First-principles data

BaMg2Si2O7 (C2/c, #15), uniaxial strain ∥ [100]: +2% by AK13 => mean electronic dielectric constant ε_∞ 2.537, directionally averaged long-wavelength refractive index 1.593